formula & space group & case & functional & remark & result \\
\hline
first transition state in the aqueous cleavage of the Si-C bond of Si(CH2SiH3)(OH)2-CH2SiH3 (a cluster model of SiC or SiCO) by water (helped by H2PO4⁻) & - & 3 further explicit waters, etchant at 1 mol/L, dissociative path; at this point: Si-C breaks and 2 H transfers & B3LYP-D4/C-PCM & - & interatomic distance r(Si-C) for the bond to the departing group 1.974 Å; magnitude of the imaginary frequency ν‡ 858 1/cm \\
aqueous reaction CH3COOH + Si(OH)3(OSiF(OH)2) → SiF(OH)2(OC(O)(CH3)) + Si(OH)4 & - & solutes in molecular (undissociated) form, 1 M in pure water, implicit solvation only & LC-ωPBE-D3(BJ)/SMD//B3LYP-D4 & checked against only a few measurements & reaction Gibbs energy Δ_rG at 25 °C 32.5 kJ mol⁻¹ \\
low-density amorphous InGaZnO4 (5.24 g/cm³) with one O atom replaced by N & - & on a threefold O site with Ga (1.80, 1.87 Å) and Zn (1.95 Å) neighbors in the defect-free host, Fermi energy at the conduction band edge, with respect to ½N2 and ½O2 & DFT-r2SCAN & a learned potential made the glass; not checked against measurements, and a related check on crystals missed; one site in one model; the holes would rather be in the valence band & formation energy in charge state +1 5.88 eV \\
dissociative electron ionisation of an isolated ClF4 molecule into ClF3⁺, atomic fluorine and 2 outgoing electrons & - & - & PBE0-D3(BJ)//ωB97X-D3(BJ) & not checked against measurements & 0 K thermochemical limit for the reaction 12.97 eV \\
amorphous HfO2 with 6.7×10¹⁴ OH/cm² & - & reaction C6H13S* + H2O → HexSH + OH* at a full inhibitor layer of hexanethiol (bound by HexSH + OH* → C6H13S* + H2O; 4.2 per nm²), surface cell area 1.19 nm², p = 10 Pa & transition-state theory on r²SCAN+rVV10 & this method missed its lab check on layers' densities and losses; one patch of a glass that a learned potential made & Arrhenius activation energy for reaction from the adsorbed state (250 °C) 0.95 eV; log10 of the first-order pre-exponential factor for reaction of the adsorbed species in s⁻¹ at 250 °C 13.0; log10 of the forward rate constant from the adsorbed state (s⁻¹) at 250 °C 3.9; log10 k_r (reverse reaction, k_r in s⁻¹) at 250 °C 12.9; log10 of the fraction of impinging molecules that react at 250 °C -6.0 \\
gaseous HfH3 & - & name: hafnium trihydride & ωB97M-V//ωB97X-D3(BJ) & - & hafnium 5d content of the orbital vacated by vertical electron removal 70 %; hafnium 6s content of the orbital vacated by vertical electron removal 22 %; proportion of the orbital losing an electron on vertical ionization that is not described by the free atoms' occupied shells 8 %; r_rms (ionized orbital, vertical ionization) 1.5 Å \\
gaseous bis(1-dimethylamino-2-methyl-2-propoxo)nickel (Ni(dmamp)2) & - & C atom (bonded to 3 H and C; one of 4 alike), molecule in vacuo & PBEsol ΔSCF on r²SCAN+rVV10 geometries & its lab check passed, but lacked some of these elements & binding energy E_b of the carbon 1s level with respect to the vacuum level on a scale anchored to one measured peak 289.80 eV; C 1s CLS relative to C coordinated to 4 H in an isolated CH4 molecule -1.04 eV \\
oxygen adatom on free-standing single-layer phosphorene & - & - & DFT-HSE06 & not checked against measurements & binding energy of the free neutral atom to the sheet (positive if bound) 4.71 eV \\
Zn3Ni2Si & Fd-3m & after r2SCAN structural relaxation & DFT-HSE06 & - & ballistic conductance per unit area across the (001) plane 0.570 ×10¹⁵ S/m²; ballistic conductance per unit area across the (110) plane 0.577 ×10¹⁵ S/m²; ballistic conductance per unit area across the (111) plane 0.573 ×10¹⁵ S/m² \\
CCCCC* dissociation into CCCC* and C* on the Si-terminated NbSi2(10-12) surface & - & - & rev-vdW-DF2 & the surface itself rearranges & TS bond distance of the cleaving C–C bond 2.23 Å; magnitude of the imaginary frequency at the transition state in the rigid-slab approximation 260 1/cm; transition-state net Bader charge of the adsorbate -5.46 e; ΔZPE‡ (forward) -0.05 eV \\
GeSi3 & P-4m2 & interstitial Na, an ordered alloy, with the pure elements as reservoirs & r²SCAN with HSE06 band edges & a lower state may be missing; not checked against measurements & formation energy with the Fermi level at midgap 1.30 eV; favored charge state for the Fermi level at the gap center 1 e \\
O at the Σ3 (111)[1-10] symmetric tilt grain boundary in bcc W & - & most stable site, one solute atom per 0.70 nm² & DFT-r2SCAN & - & nearest W neighbour distance from the O solute 2.15 Å; Bader charge of the O solute -1.28 e; O solute Voronoi volume 11.5 Å^3 \\
a shorted capacitor of polar (Pca21) HfO2 (001) between Si-ended WSi2(001) electrodes & - & 8 cation planes thick, tetragonal WSi2 strained to fit the film, abrupt single-domain model, polarization counted from cubic fluorite & PBEsol on r²SCAN+rVV10 geometries & the same calculation in HSE06 missed its lab check & electron Schottky barrier height with polarization pointing away from the interface 1.62 eV; Schottky barrier for electrons Φ_Bn (P toward the contact) 2.23 eV; depth of the valence-band maximum below the electrode Fermi level (P away from the interface) 2.82 eV; hole SBH at the interface on the head side of the polarization vector 2.21 eV \\
CHNH(ads) → CNH(ads) + H(ads) on CoSi(100) with mixed Co/Si termination & - & - & rev-vdW-DF2 & this method missed its lab check & forward barrier E_a,fwd, referenced to the adsorbed reactant 0.93 eV \\
amorphous In-Ga-Zn oxide (In:Ga:Zn = 5:1:6) & - & In atom (bonded to 5 O and 1 H; to 6 O without the defect; 2.00 Å from the defect) at interstitial H (charge -1; as H on metal; nearest metals In at 1.9 Å, In at 2.0 Å, In at 2.2 Å, Zn at 2.9 Å and In at 3.5 Å) & DFT-r2SCAN & such values missed their lab check, which had only other elements; a learned potential made the glass; usually not the lowest form at this charge; includes a lasting rearrangement of the glass; the sign means little, as η is near 1 & indium-115 quadrupolar coupling C_Q 206 MHz; asymmetry η_Q of the quadrupole coupling tensor 0.95 \\
amorphous In-Zn-O with In:Zn = 1:3 & - & Zn atom (bonded to 4 O; 3.44 Å from the defect) at an O vacancy (charge +2; the missing O was bonded to 2 In and 2 Zn; nearest metals In at 2.1 Å, Zn at 2.6 Å, Zn at 2.6 Å, In at 2.7 Å and Zn at 3.2 Å) & LAK on r²SCAN geometries & such values missed their lab check; a learned potential made the glass; includes a lasting rearrangement of the glass & C_Q (e²qQ/h) of ⁶⁷Zn -18.8 MHz \\